Calculated properties

Compound, Space group, Method, Result
Pb2EuAl3O8, #224, r2SCAN, mean Bader charge on lead atoms 1.35 e; mean Bader charge on europium atoms 2.12 e; mean Bader charge on aluminum atoms 2.57 e; mean Bader charge on oxygen atoms -1.57 e
NaLiZnF4, #63, r2SCAN, mean Bader charge on sodium atoms 0.90 e; mean Bader charge on lithium atoms 0.91 e; mean Bader charge on zinc atoms 1.46 e; mean Bader charge on fluorine atoms -0.82 e